Simulation summary

(0 0 1)-oriented Ni8 P2 Sc1 surface (C2/m, #12), t$_{film}$ = 13.4 Å by r2SCAN meta-GGA => surface energy 2.05 J/m^2
Br5 Ni1 Rb2 (I4mm, #107) by HSE06 hybrid DFT => volume per atom 35.8 Å³ per atom
Pd2Bi (P-62m), (10-10) surface, 13.3 Å film by PET-MAD-S 1.6 (machine-learned potential) => surface energy 0.89 J/m^2
F3 Sn1 (Fm$\bar{3}$m, #225) by r2SCAN meta-GGA => electron band mass 0.50 mₑ
Ba1 Ge1 Ni1 (Pnma, #62), Sb-on-Ge substitution, 1-in-8 replacement by HSE06 hybrid DFT => density of states N(E) averaged over approximately E$_F$ ± 0.4 eV 0.370 states/eV per atom
Mg1 Se2 Zn1 (Pm, #6) by HSE06 hybrid DFT => mean Se–neighbor distance (4 nearest neighbors) 2.522 Å
RbO2 (C2/c), (010) surface, 4.5 Å film by r2SCAN meta-GGA => mean nearest-neighbour distance 1.810 Å, z$_{max}$ − z$_{min}$ of the slab's atomic positions 2.966 Å, minimum nearest-neighbour distance 1.337 Å
(0 0 1)-oriented As1 Co1 Hf1 surface (Pnma, #62), t$_{film}$ = 10.7 Å by HSE06 hybrid DFT (remark: doubtful: it includes the strain energy of another functional's geometry) => surface energy 2.54 J/m^2